First-principles data

Formula & Symmetry & Case & Theory & Result \\
\hline
CrTiNbN$_3$ & P$\bar{3}$m1 & ordered, space group P$\bar{3}$m1, 33% unlike pairs & GGA-PBEsol & crystallographic density D$_x$ 6.900 g/cm^3; ⟨d$_{NN}$⟩ 2.088 Å; a-axis length 3.003 Å; lattice constant c 14.46 Å \\
WSeTe & P6$_3$mc & - & rev-vdW-DF2 & crystallographic density D$_x$ 9.450 g/cm^3; ⟨d$_{NN}$⟩ 2.616 Å; a-axis length 3.418 Å; lattice constant c 13.56 Å; mean bond length between the W site and its 6 nearest neighbours 2.644 Å \\